First-principles data

aqueous cleavage of the Si-N bond of SiF3-NHSiH3 (a cluster model of silicon nitride) by NH2OH (by its O), extra explicit waters: 3, etchant: 1 M, mechanism: associative by DLPNO-CCSD(T)/CBS//B3LYP-D4 plus ωB97M-V/SMD solvation (remark: this method missed its lab check) -> Gibbs free energy of the fourth transition state (H transfer) relative to the separated reactants at 25 °C 27.8 kJ/mol, free energy of the adduct INT4 relative to the isolated reactants at 25 °C -6.1 kJ/mol, G(fifth intermediate, adduct) − G(separated reactants) at 25 °C -30.7 kJ/mol, TS6 Gibbs energy vs. free reactants (Si-N bond rupture, 25 °C) -13.4 kJ/mol, ΔG$_{PC}$ relative to isolated reactants (T = 25 °C) -33.7 kJ/mol
H$_3$PO$_4$-assisted hydrolysis of the Si–O bond in the SiO$_2$ cluster model Si(OH)F$_2$-OSi(OH)$_3$ in aqueous solution, extra explicit waters: 3, etchant: 1 M, mechanism: associative by ωB97M-V/C-PCM//B3LYP-D4 (remark: this method missed its lab check) -> relative Gibbs energy of TS4 (Si-O bond breaking, 25 °C, separated reactants set to zero) 67.3 kJ/mol, ΔG$_{PC}$ relative to isolated reactants (T = 25 °C) 18.7 kJ/mol
aqueous-phase acidic hydrolysis of the silicon–nitrogen bond by H$_3$O⁺ in silicon nitride modeled as the Si(NHSiH$_3$)(OH)$_2$-NHSiH$_3$ cluster, extra explicit waters: 3, etchant: 1 M, mechanism: associative by r²SCAN-D4/SMD//B3LYP-D4 (remark: this method missed its lab check; no saddle was found, so a constrained structure stands in for it) -> relative Gibbs energy of TS4 (Si-N bond breaking, 25 °C, separated reactants set to zero) 9.4 kJ/mol
Si-O bond breaking by the HF/H$_3$O⁺ pair in the water-solvated Si(CH$_3$)(OH)$_2$-OSi(OH)$_3$ cluster model of a low-dielectric-constant organosilicate, microsolvated by 3 additional H2O, c(preassociated etchant) = 1 mol/L, associative path by r²SCAN-D4/SMD//B3LYP-D4 (remark: this method missed its lab check) -> relative Gibbs energy of TS4 (Si-O bond breaking, 25 °C, separated reactants set to zero) 44.6 kJ/mol, ΔG$_{PC}$ relative to isolated reactants (T = 25 °C) 6.2 kJ/mol
H$_2$SO$_4$-mediated Si–N bond cleavage in the Si(NH$_2$)$_2$(OH)-NHSiH$_3$ cluster model of SiN_x in water, microsolvated by 3 additional H2O, c(preassociated etchant) = 1 mol/L, associative path by PBE0-D3(BJ)/SMD//B3LYP-D4 (remark: this method missed its lab check; in ωB97M-V/SMD it lies below a neighboring minimum, so is no barrier from that side) -> Gibbs free energy of the fourth transition state (H transfer) relative to the separated reactants at 25 °C -78.2 kJ/mol
aqueous-phase acidic hydrolysis of the silicon–nitrogen bond by H$_3$O⁺ in silicon nitride modeled as the Si(NH$_2$)$_2$F-NHSiH$_3$ cluster, extra explicit waters: 3, etchant: 1 M, mechanism: associative by ωB97M-V/SMD//B3LYP-D4 (remark: this method missed its lab check) -> Gibbs energy of the Si–O bond-forming transition state TS4 referenced to infinitely separated reactants at 25 °C -39.3 kJ/mol, free energy of the adduct INT4 relative to the isolated reactants at 25 °C -51.8 kJ/mol, ΔG(TS5) vs. separated reactants (3 H transfers, 25 °C) -28.2 kJ/mol, G(fifth intermediate, adduct) − G(separated reactants) at 25 °C -94.0 kJ/mol, TS6 Gibbs energy vs. free reactants (Si-N bond rupture, 25 °C) -70.0 kJ/mol, ΔG$_{PC}$ relative to isolated reactants (T = 25 °C) -98.8 kJ/mol
the aqueous cleavage of the Si-O bond of Si(OSiH3)F2-OSiH3 (a cluster model of SiO2) by HO2⁻ (keeping its O-O bond), 3 further explicit waters, etchant at 1 mol/L, associative path by ωB97M-V/SMD//B3LYP-D4 (remark: this method missed its lab check) -> relative Gibbs energy of TS4 (Si-O bond breaking, 25 °C, separated reactants set to zero) 6.6 kJ/mol, ΔG$_{PC}$ relative to isolated reactants (T = 25 °C) -24.4 kJ/mol
aqueous SiH$_2$(NH$_2$)-NHSiH$_3$ + HF$_2$⁻ reaction (Si–N cleavage, cluster model of hydrogen-rich nitride or polysilazane), extra explicit waters: 3, etchant: 1 M, mechanism: associative by ωB97M-V/SMD//B3LYP-D4 (remark: this method missed its lab check; no saddle was found, so a constrained structure stands in for it) -> relative Gibbs energy of TS4 (Si-N bond breaking, 25 °C, separated reactants set to zero) -2.8 kJ/mol
Si(SiH$_3$)F$_2$-SiH$_3$ + HF$_2$⁻ + NH$_4$⁺ (aqueous Si–Si cleavage, Si cluster model), microsolvated by 3 additional H2O, c(preassociated etchant) = 1 mol/L, associative path by LC-ωPBE-D3(BJ)/SMD//B3LYP-D4 (remark: this method missed its lab check; in ωB97M-V/SMD it lies below a neighboring minimum, so is no barrier from that side) -> fourth transition-state free energy with respect to infinitely separated reactants (2 hydrogen transfers, 25 °C) 49.7 kJ/mol
the aqueous cleavage of the Si-N bond of SiH(NH2)2-NHSiH3 (a cluster model of hydrogen-rich nitride or polysilazane) by H3PO4, 3 further explicit waters, etchant at 1 mol/L, associative path by ωB97M-V/SMD//B3LYP-D4 (remark: this method missed its lab check; in ωB97M-V/SMD it lies below a neighboring minimum, so is no barrier from that side) -> Gibbs free energy of the fourth transition state (H transfer) relative to the separated reactants at 25 °C -49.4 kJ/mol
aqueous SiF$_3$-OSi(OH)$_2$F + OH⁻ reaction (Si–O cleavage, SiO$_2$ cluster model), extra explicit waters: 3, etchant: 1 M, mechanism: associative by LC-ωPBE-D3(BJ)/SMD//B3LYP-D4 (remark: this method missed its lab check) -> Gibbs energy of the fourth transition state relative to the separated reactants (Si-O breaks and 3 H transfers, 25 °C) -28.2 kJ/mol, ΔG$_{PC}$ relative to isolated reactants (T = 25 °C) -85.8 kJ/mol
breaking of the Si-N bond in a cluster model of SiCN, Si(OH)$_3$-NHSi(CH$_3$)$_3$, on reaction with F⁻ in the aqueous phase, extra explicit waters: 3, etchant: 1 M, mechanism: associative by r²SCAN-D4/SMD//B3LYP-D4 (remark: this method missed its lab check) -> relative Gibbs energy of TS4 (Si-N bond breaking, 25 °C, separated reactants set to zero) 34.2 kJ/mol, ΔG$_{PC}$ relative to isolated reactants (T = 25 °C) -12.6 kJ/mol
Si-N bond breaking by 2 HF (aqueous, Si3N4 cluster model SiF$_3$-NHSiH$_3$), microsolvated by 3 additional H2O, c(preassociated etchant) = 1 mol/L, associative path by r²SCAN-D4/SMD//B3LYP-D4 (remark: this method missed its lab check; no saddle was found, so a constrained structure stands in for it) -> relative Gibbs energy of TS4 (Si-N bond breaking, 25 °C, separated reactants set to zero) -30.1 kJ/mol
silicon nitride wet-etch step in which water, aided by H3PO4, cleaves the Si-N bond of the model cluster Si(NH2)3-NHSi(OH)3 in aqueous solution, plus 3 explicit H2O, etchant conc. 1 M, proceeding associatively by ωB97M-V/SMD//B3LYP-D4 (remark: this method missed its lab check) -> Gibbs energy of the Si–O bond-forming transition state TS4 referenced to infinitely separated reactants at 25 °C -37.4 kJ/mol, free energy of the adduct INT4 relative to the isolated reactants at 25 °C -71.2 kJ/mol, ΔG(TS5) vs. separated reactants (2 H transfers, 25 °C) -60.0 kJ/mol, G(fifth intermediate, adduct) − G(separated reactants) at 25 °C -105.1 kJ/mol, TS6 Gibbs energy vs. free reactants (Si-O bond rupture, 25 °C) -30.5 kJ/mol, ΔG(INT6) vs. separated reactants (adduct, 25 °C) -67.7 kJ/mol
reaction in water of the HF$_2$⁻ anion with the silicon nitride model compound Si(NH$_2$)$_3$-NHSiH$_3$ to break the Si–N bond, extra explicit waters: 3, etchant: 1 M, mechanism: associative by ωB97M-V/SMD//B3LYP-D4 (remark: this method missed its lab check) -> relative Gibbs energy of TS4 (Si-N bond breaking, 25 °C, separated reactants set to zero) 12.2 kJ/mol, ΔG$_{PC}$ relative to isolated reactants (T = 25 °C) -29.1 kJ/mol
acidic hydrolysis of Si(NHSiH$_3$)(OSiH$_3$)(OH)-OSiH$_3$ (a SiON cluster model) at the Si-O bond by H$_3$O⁺ in aqueous solution, extra explicit waters: 3, etchant: 1 M, mechanism: associative by LC-ωPBE-D3(BJ)/SMD//B3LYP-D4 (remark: this method missed its lab check) -> relative Gibbs energy of TS4 (Si-O bond breaking, 25 °C, separated reactants set to zero) 60.8 kJ/mol, ΔG$_{PC}$ relative to isolated reactants (T = 25 °C) 45.0 kJ/mol
aqueous-phase peracetic acid oxidation of the Ge-Si bond in a Ge(OH)$_3$-SiH$_3$ cluster representing SiGe, 3 extra explicit H2O, [etchant] = 1 M, multistep oxidation pathway by ωB97M-V/SMD//B3LYP-D4 (remark: this method missed its lab check) -> Gibbs energy of the fourth transition state relative to the separated reactants (Ge-O forms, O-O breaks and H transfer, 25 °C) 35.0 kJ/mol, ΔG$_{PC}$ relative to isolated reactants (T = 25 °C) -434.2 kJ/mol
aqueous-phase Ge-O bond scission by NH$_3$ in the SiGe oxide model cluster Ge(OH)$_3$-OSiH$_3$, extra explicit waters: 3, etchant: 1 M, mechanism: associative by r²SCAN-D4/SMD//B3LYP-D4 (remark: this method missed its lab check; in ωB97M-V/SMD it lies below a neighboring minimum, so is no barrier from that side) -> relative Gibbs energy of TS4 (Ge-O bond breaking, 25 °C, separated reactants set to zero) 39.4 kJ/mol
Si-N bond breaking in silicon nitride (modeled by the cluster Si(NH$_2$)$_2$F-NHSiH$_3$) by an aqueous etchant of HF plus H$_3$PO$_4$, microsolvated by 3 additional H2O, c(preassociated etchant) = 1 mol/L, associative path by LC-ωPBE-D3(BJ)/SMD//B3LYP-D4 (remark: this method missed its lab check) -> fourth transition-state free energy with respect to infinitely separated reactants (2 hydrogen transfers, 25 °C) -76.8 kJ/mol, free energy of the adduct INT4 relative to the isolated reactants at 25 °C -124.0 kJ/mol, G(TS5, Si–N cleavage) − G(separated reactants) at 25 °C -79.1 kJ/mol, ΔG$_{PC}$ relative to isolated reactants (T = 25 °C) -103.9 kJ/mol
reaction of the silicon oxynitride model cluster Si(NH$_2$)$_2$(OH)-OSiH$_3$ with H$_3$PO$_4$ in water to break the Si–O bond, extra explicit waters: 3, etchant: 1 M, mechanism: associative by ωB97M-V/SMD//B3LYP-D4 (remark: this method missed its lab check; in ωB97M-V/SMD it lies below a neighboring minimum, so is no barrier from that side) -> fourth transition-state free energy with respect to infinitely separated reactants (2 hydrogen transfers, 25 °C) -5.1 kJ/mol
NH$_3$-mediated Si–N bond cleavage in the SiF$_3$-NHSiH$_3$ cluster model of SiN_x in water, extra explicit waters: 3, etchant: 1 M, mechanism: associative by DLPNO-CCSD(T)/CBS//B3LYP-D4 plus ωB97M-V/SMD solvation (remark: this method missed its lab check) -> relative Gibbs energy of TS4 (Si-N bond breaking, 25 °C, separated reactants set to zero) 0.8 kJ/mol, ΔG$_{PC}$ relative to isolated reactants (T = 25 °C) -18.8 kJ/mol
Si–Si bond cleavage in the SiGe cluster model SiH$_2$(OH)-Si(SiH$_3$)$_2$GeH$_3$ by HF$_2$⁻ in aqueous solution, extra explicit waters: 3, etchant: 1 M, mechanism: associative by PBE0-D3(BJ)/SMD//B3LYP-D4 (remark: this method missed its lab check) -> Gibbs free energy of the fourth transition state (H transfer) relative to the separated reactants at 25 °C 35.9 kJ/mol, ΔG$_{PC}$ relative to isolated reactants (T = 25 °C) -62.8 kJ/mol
the aqueous cleavage of the Ge-Ge bond of GeH(OH)2-GeH3 (a cluster model of germanium) by F⁻, 3 further explicit waters, etchant at 1 mol/L, associative path by LC-ωPBE-D3(BJ)/SMD//B3LYP-D4 (remark: this method missed its lab check) -> Gibbs free energy of the fourth transition state (H transfer) relative to the separated reactants at 25 °C 130.0 kJ/mol, ΔG$_{PC}$ relative to isolated reactants (T = 25 °C) 32.2 kJ/mol
Ge–O bond cleavage in GeCl$_3$-OGeH$_3$ (a cluster model of GeO$_2$) by HF together with H$_3$O⁺ in aqueous solution, microsolvated by 3 additional H2O, c(preassociated etchant) = 1 mol/L, associative path by ωB97M-V/C-PCM//B3LYP-D4 (remark: this method missed its lab check) -> ΔG(separated reactants → TS4) at 25 °C (H transfer with Ge–O bond breaking) 47.3 kJ/mol, ΔG$_{PC}$ relative to isolated reactants (T = 25 °C) 49.1 kJ/mol
the aqueous cleavage of the Si-N bond of Si(CH3)(NH2)2-NHSiH3 (a cluster model of SiCN) by HF with H3O⁺, 3 further explicit waters, etchant at 1 mol/L, its parts already together, associative path by PBE0-D3(BJ)/SMD//B3LYP-D4 (remark: this method missed its lab check; no saddle was found, so a constrained structure stands in for it) -> relative Gibbs energy of TS4 (Si-N bond breaking, 25 °C, separated reactants set to zero) -63.5 kJ/mol
splitting of the germanium–oxygen bond of Ge(OH)$_3$-OSi(OH)$_3$, a cluster mimicking the oxide formed from SiGe, by a water molecule in aqueous solution, associative mechanism, in pure water, 3 extra water molecules treated explicitly by PBE0-D3(BJ)/SMD//B3LYP-D4 (remark: this method missed its lab check; the vibrations don't confirm a saddle) -> relative Gibbs energy of TS4 (Ge-O bond breaking, 25 °C, separated reactants set to zero) 39.2 kJ/mol
the aqueous cleavage of the Si-O bond of Si(NHSiH3)2(OH)-OSiH3 (a cluster model of silicon oxynitride) by HF with H3O⁺, 3 further explicit waters, etchant at 1 mol/L, its parts already together, associative path by r²SCAN-D4/SMD//B3LYP-D4 (remark: this method missed its lab check; in ωB97M-V/SMD it lies below a neighboring minimum, so is no barrier from that side) -> fourth transition-state free energy with respect to infinitely separated reactants (2 hydrogen transfers, 25 °C) -6.8 kJ/mol
H$_3$PO$_4$-mediated Si–N bond cleavage in the Si(NH$_2$)$_2$F-NH$_2$ cluster model of SiN_x in water, extra explicit waters: 3, etchant: 1 M, mechanism: associative by ωB97M-V/C-PCM//B3LYP-D4 (remark: this method missed its lab check; in ωB97M-V/SMD it lies below a neighboring minimum, so is no barrier from that side) -> Gibbs free energy of the fourth transition state (H transfer) relative to the separated reactants at 25 °C -38.7 kJ/mol
aqueous reaction SiF$_3$-N(SiH$_3$)$_2$ + F⁻ (Si–N cleavage, SiN_x cluster model), extra explicit waters: 3, etchant: 1 M, mechanism: associative by ωB97M-V/C-PCM//B3LYP-D4 (remark: this method missed its lab check) -> relative Gibbs energy of TS4 (Si-N bond breaking, 25 °C, separated reactants set to zero) -39.3 kJ/mol, ΔG$_{PC}$ relative to isolated reactants (T = 25 °C) -63.9 kJ/mol
the aqueous cleavage of the Si-N bond of SiH(NH2)2-NHSiH3 (a cluster model of hydrogen-rich nitride or polysilazane) by water (helped by H3PO4), 3 further explicit waters, etchant at 1 mol/L, associative path by ωB97M-V/SMD//B3LYP-D4 (remark: this method missed its lab check; in ωB97M-V/SMD it lies below a neighboring minimum, so is no barrier from that side) -> Gibbs free energy of the fourth transition state (H transfer) relative to the separated reactants at 25 °C -42.2 kJ/mol, Gibbs energy of the sixth transition state relative to the separated reactants (H transfer, 25 °C) -22.8 kJ/mol, Gibbs energy of the seventh transition state relative to the separated reactants (H transfer, 25 °C) -17.7 kJ/mol
Si-O bond-breaking reaction between the SiON model cluster Si(NH$_2$)$_3$-OSiH$_3$ and water in aqueous solution, associative mechanism, in pure water, 3 extra water molecules treated explicitly by ωB97M-V/SMD//B3LYP-D4 (remark: this method missed its lab check) -> Gibbs energy of the Si–O bond-forming transition state TS4 referenced to infinitely separated reactants at 25 °C 50.6 kJ/mol, free energy of the adduct INT4 relative to the isolated reactants at 25 °C -14.4 kJ/mol, G(TS5, Si–O cleavage) − G(separated reactants) at 25 °C 31.4 kJ/mol, ΔG$_{PC}$ relative to isolated reactants (T = 25 °C) -16.3 kJ/mol
wet-etch reaction in which aqueous HF$_2$⁻ breaks the Si-Si bond of silicon modeled as a SiH$_2$(OH)-Si(OH)$_3$ cluster, extra explicit waters: 3, etchant: 1 M, mechanism: associative by LC-ωPBE-D3(BJ)/SMD//B3LYP-D4 (remark: this method missed its lab check; in ωB97M-V/SMD it lies below a neighboring minimum, so is no barrier from that side) -> Gibbs free energy of the fourth transition state (H transfer) relative to the separated reactants at 25 °C 85.8 kJ/mol